Computed values

According to r2SCAN+rVV10, Pb2Bi2Te5 (space group P-3m1) has a plasma frequency of 0.93 eV, a rms Fermi velocity of 4.30 ×10⁵ m/s, a resistivity times mean free path of 263 ×10⁻¹⁶ Ω m², a lowest plasma frequency of 0.52 eV, a highest plasma frequency of 1.08 eV and a resistivity times mean free path along best axis of 198 ×10⁻¹⁶ Ω m².

According to r2SCAN+rVV10, monoclinic ScBa₃As₃ (space group P2₁/c, #14) has an elastic constant (C44) of 18.0 GPa, an elastic constant (C55) of 9.7 GPa, an elastic constant (C66) of 14.5 GPa, an elastic constant (C15) of -11.2 GPa, an elastic constant (C25) of -0.9 GPa and an elastic constant (C35) of -0.4 GPa.

According to DFT-r2SCAN, monoclinic GaIn₂ (space group C2/m, #12) has a mean Bader charge (In) of 0.05 e and a mean Bader charge (Ga) of -0.11 e.

At the DFT-r2SCAN level, Cu3Ga4Se8 (space group P-4) shows a mean Bader charge (Cu) of 0.46 e, a mean Bader charge (Ga) of 1.05 e and a mean Bader charge (Se) of -0.70 e.

According to DFT-r2SCAN, cubic Ir₆RhSc (space group Fm-3m, #225) has a mean Bader basin volume (Sc) of 8.4 Å³, a mean Bader basin volume (Rh) of 13.1 Å³ and a mean Bader basin volume (Ir) of 15.8 Å³.

At the DFT-r2SCAN level, ScNaGe₂O₆ pyroxene shows a mean electron effective mass of 0.50 m_e.

According to DFT-r2SCAN, orthorhombic Ga₅Rh₂Ba (space group Immm, #71) has a states at the Fermi level of 0.42 per eV per atom.

According to DFT-r2SCAN, trigonal TcCuTlF₆ (space group P312, #149) has an electrons per atom (filled shells, Tc 4d) of 4.6, a band centre from the valence band top (filled shells, Tc 4d) of -5.19 eV, an electrons per atom (filled shells, F 2p) of 5.6 and a band centre from the valence band top (filled shells, F 2p) of -6.52 eV.

At the DFT-r2SCAN level, DyPtGe (space group Pnma) shows an electrons per atom (filled shells, Ge 4p) of 3.0 and a band centre from the Fermi level (filled shells, Ge 4p) of -3.32 eV.

At the r2SCAN+rVV10 level, Tl6SeSF2 (space group P1) shows an electrons per atom (filled shells, S 3p) of 4.6, a band centre from the valence band top (filled shells, S 3p) of -2.09 eV, an electrons per atom (filled shells, F 2p) of 5.6 and a band centre from the valence band top (filled shells, F 2p) of -4.29 eV.

According to DFT-r2SCAN, Sn-119 Moessbauer spectrometry of hexagonal SnBaGe (space group P6₃/mmc, #194) has an isomer shift against CaSnO3 or SnO2 (Sn) of 2.11 mm/s, a quadrupole splitting (Sn) of 0.95 mm/s, a field gradient Vzz (Sn) of -11.5 ×10²¹ V/m² and a field gradient's asymmetry (Sn) of 0.00.

At the r2SCAN+rVV10 level, rhombohedral La₇PCl₁₂ (space group R-3, #148) shows a hole mass (in the ab plane) of 0.77 m_e and a hole mass (along c) of 1.0 m_e.